## vitreous Al3O3N, reaction Al-N + H2 → Al-H + H-N of one molecule with one Al-N bond, at one 1.97 Å bond picked as typical, with the attacked Al bonded to 3 O and 2 N, and the leaving N to 4 Al at angles of 88°, 98° and 124° to the bond
r²SCAN+rVV10 results
remark: this method missed its lab check on reaction energies; a learned potential made the glass; other bonds change too; the search is unsure in glasses with a metal
reaction energy (from the free gas and the empty glass, negative if favourable): 2.10 eV

## reaction Rh(cod)(Cp)* + O* → Rh(cyclo[CCHCHCHCH])(cod)* + OH* on Rh(100), cod: 1,5-cyclooctadiene
optB88-vdW//rev-vdW-DF2 results
remark: this method puts whole depositions too far uphill; an adsorbate's ring lies on the surface, and has nearly left its metal
reaction energy (each species adsorbed separately): -2.22 eV

## reaction HfH(cyclo[CCHCHCHCH])Cl* → HfHCl* + cyclo[CCHCHCHCH]* on Hf/N-terminated HfN(100)
rev-vdW-DF2 results
remark: this method puts whole depositions too far uphill
reaction energy (each species adsorbed separately): 1.58 eV

## the reaction cyclo[CH2CH2CH2CH2CH2CH]* → cyclo[CH2CH2CH2CH2CHCH]* + H* on Al/Ru-terminated RuAl(110)
RPBE//rev-vdW-DF2 results
remark: not checked against measurements
reaction energy (each species adsorbed separately): -0.54 eV

## 3C-SiC(001)-2×1 with the rest of the surface covered by H, reaction SiCl2(g) → SiCl2* (addition to dangling bonds; the Si atom bridges the two sites) at the two atoms of one dimer (bare Si and bare Si), 1.52 nm² cell
RPBE//r²SCAN+rVV10 results
remark: not checked against measurements
reaction energy (from the separated reactants to the product): -1.69 eV

## reaction Zr(CH3O)(MeCp)2(CH3)* → Zr(cyclo[C(CH3)CHCCHCH])(CH3O)(MeCp)(CH3)* + H* on Al-terminated D023-ZrAl3(110)
r²SCAN+rVV10//rev-vdW-DF2 results
remark: this method puts whole depositions too far uphill
reaction energy (each species adsorbed separately): -0.39 eV

## Si(100)-(2×1), with one F on each dimer atom, etch step (*Ge)(*Si)SiF2 + F(g) → (*Ge)SiF3 + *Si• (F• breaking the Si-Si back bond; once the site has reacted with 1 F2; Ge in place of one of the site's Si neighbours), 1.18 nm² cell
HSE06-D3(BJ)//r²SCAN+rVV10 with a ωB97M-V cluster correction results
remark: not checked against measurements; the path was followed in a higher electronic state
reaction energy (from the separated reactants to the product): -3.98 eV

## reaction Al(CH3CH(CH2)CH3)(Cp)* → Al(CH3CH(CH2)CH3)* + (Cp)* on Al/Cu-terminated θ-CuAl2(101)
RPBE//rev-vdW-DF2 results
remark: this method puts whole depositions too far uphill
reaction energy (each species adsorbed separately): -0.24 eV

## the reaction Al(CH3CH(CH2)CH3)Cl* → Al(CH3CH(CH2)CH3)* + Cl* on Al-terminated NiAl(100)
optB88-vdW//rev-vdW-DF2 results
remark: this method puts whole depositions too far uphill
reaction energy (each species adsorbed separately): -0.54 eV

## the reaction N2H4* → 2 NH2* on Ir(111) precovered with 2.5 Me-amd per nm², 1.61 nm² cell, Me-amd: N,N'-dimethylacetamidinate
rev-vdW-DF2 results
remark: not checked against measurements
reaction energy (each species adsorbed separately): -0.95 eV

## (101) face of α-cristobalite (SiO2) bearing 4.9 single silanols (≡Si–OH) per square nanometre, reaction O-GaEt2* + N2H4 → O-GaEt(NHNH2)* + C2H6 (co-reactant's ligand exchange; following O-H* + GaEt3 → O-GaEt2* + C2H6; the grafted Ga is bonded to one O and one OH of the surface), 1.63 nm² cell
HSE06-D3(BJ)//r²SCAN+rVV10 results
remark: not checked against measurements
reaction energy (from the separated reactants to the separated products): -0.55 eV
reaction energy (from the separated reactants to the separated products, at the best site found): -0.74 eV
reaction energy (from the separated reactants to the adsorbed products, before desorption): -0.85 eV
desorption energy of the gaseous product: 0.30 eV

## SiHCl* → SiH* + Cl* on Co/Si-terminated CoSi2(110)
optB88-vdW//rev-vdW-DF2 results
remark: not checked against measurements
reaction energy (each species adsorbed separately): -0.25 eV